Calculated properties

At the HSE06 level, a (10-10)-oriented surface of TaAs (P6$_3$/mmc) (thickness t = 17.3 Å) shows an electron work function of 4.44 eV. At the PBEsol level, a (10-10)-oriented surface of MgAu$_2$Ga (P6$_3$/mmc) (thickness t = 3.8 Å) (remark: doubtful) shows an electronic DOS in a window of about ±0.2 eV centered on the Fermi energy of 0.353 states/eV per atom. At the r2SCAN level, the neutral B interstitial in CaLaAuGe (F-43m) (supercell size: 32 atoms) shows an electronic DOS in a window of about ±0.4 eV centered on the Fermi energy of 0.349 states/eV per atom. According to HISS+SOC, the neutral Kr interstitial in AgHg$_2$InS$_4$ (I-42m) (supercell size: 32 atoms) has a theoretical width of the largest electronic gap close to E$_F$ of 1.422 eV and a theoretical E$_{gap}$ (HOMO-LUMO) of 1.422 eV. According to rev-vdW-DF2, Pt$_8$Te$_7$Se (R3m) has a mean atomic volume of 22.8 Å³ per atom. According to HSE06, a neutral As vacancy (site 4 of 5) in Ga5AlPAs5 (Cm) (36-atom cell) has a theoretical width of the largest electronic gap close to E$_F$ of 0.793 eV and a theoretical E$_{gap}$ (HOMO-LUMO) of 0.000 eV. At the HSE06 level, RbAgC$_2$ (P4/mmm) shows a theoretical bandgap energy of 3.57 eV. At the MACE-MPA-0 (machine-learned potential) level, LaZnSi (I-4m2) shows a lowest zone-centre optic mode frequency (negative when imaginary) of 93.69 cm^-1. According to HSE06+D3(BJ), a neutral S vacancy (site 3 of 6) in Hf$_5$S$_6$Se$_2$Te$_2$ (Cm) (30-atom supercell, referenced to the pure elements) (remark: doubtful: it includes the strain energy of another functional's geometry) has a defect formation enthalpy ΔH$_f$ of 4.85 eV. At the GAM level, Pd substituting for Co in hexagonal MnCoGe (P63/mmc) (1 in 12) (remark: doubtful: it includes the strain energy of another functional's geometry) shows an energy of substitution of 0.01 eV. At the r2SCAN level, Ba$_2$CoN$_2$ (I4/mmm) (remark: doubtful) shows a mean atomic volume of 22.0 Å³ per atom. At the r2SCAN level, Bi substituting for S (site 2 of 2) in Cd2SSe (Pmm2) (1 in 6) shows an energy of substitution of 2.97 eV. According to PBEsol, Mn$_3$Fe$_8$Si$_5$ (Pm-3m) has a lattice parameter a of 5.506 Å. At the vdW-DF3-opt1 level, a (110)-oriented surface of V$_8$Au (I4/mmm) (thickness t = 12.5 Å) (remark: doubtful: it includes the strain energy of another functional's geometry) shows a surface energy γ of 3.30 J/m2. At the MS-B86bl level, neutral antisite Y on the W sublattice in Y$_3$WO$_7$ (C222$_1$) (44-atom supercell, referenced to the pure elements) (remark: doubtful: it includes the strain energy of another functional's geometry) shows a defect formation enthalpy ΔH$_f$ of -5.57 eV. Measurements on bulk Al (Fm-3m) find a band gap of 0 eV (a metal, no gap). At the HSE06 level, a (001)-oriented surface of Al (P4$_1$32) (thickness t = 10.4 Å) shows a theoretical bandgap energy of 0.00 eV. According to WC, neutral antisite S on the Pb sublattice (site 1 of 2) in PbSnSSe (Cm) (36-atom supercell, referenced to the pure elements) (remark: doubtful: it includes the strain energy of another functional's geometry) has a defect formation enthalpy ΔH$_f$ of 2.53 eV. At the r²SCAN+rVV10 level, the (110) surface of TaV2Mn3 (P4/mmm) (8.2 Å film) (remark: doubtful) shows an electronic DOS in a window of about ±0.2 eV centered on the Fermi energy of 0.645 states/eV per atom, a spin polarisation of the electronic states near the Fermi level of -21.87 % and a largest local spin magnetic moment μ$_{spin}$ of 3.256 μB. At the BEEF-vdW level, a neutral native Zr interstitial in ZrTi$_4$S$_{10}$ (P-3m1) (supercell size: 45 atoms) shows a theoretical E$_{gap}$ (HOMO-LUMO) of 0.000 eV. According to PET-OMat-S (machine-learned potential), ZrTiVN$_4$ (Cmc2$_1$) has a Hill-averaged shear modulus G$_H$ of 140.2 GPa, a Young's modulus (Voigt–Reuss–Hill average) of 336.1 GPa, a largest normal-mode wavenumber at the simulation cell's Brillouin-zone center of 720.6 cm^-1, a Poisson's ratio (Hill) of 0.199, a speed of sound (longitudinal, polycrystalline) of 8.086 km/s and a transverse sound velocity v$_t$ of the polycrystalline aggregate of 4.958 km/s. At the MS-PBEl level, BaIr$_2$As$_2$ (I4/mmm) shows an electronic DOS in a window of about ±0.2 eV centered on the Fermi energy of 0.530 states/eV per atom. At the PBEsol level, Si substituting for As in Ga6N2P3As (P3m1) (1 in 4) shows an energy of substitution of 0.82 eV. According to PET-MAD-S 1.6 (machine-learned potential), W$_2$Rh$_3$Zn (P4/mmm) has an enthalpy of formation of -0.27 eV/atom. According to PBEsol, a substitutional Si impurity at the Al site (9-fold site) in RuAl$_3$ (P4$_2$/mnm) (1 in every 24 substituted) (remark: doubtful) has a net magnetic moment of the simulation cell (spin only) of 0.087 μB and a largest local spin magnetic moment μ$_{spin}$ of 0.010 μB.